Compound	Symmetry	Theory	Remark	Result
Ag3Cu7	R-3m	r2SCAN+SOC	doubtful: it includes the strain energy of another functional's geometry	formation energy 0.10 eV per atom
Ru₈GeSi₇	P4/mmm, tetragonal	AM05	-	density of states within about 0.4 eV of the Fermi level 0.171 states/eV per atom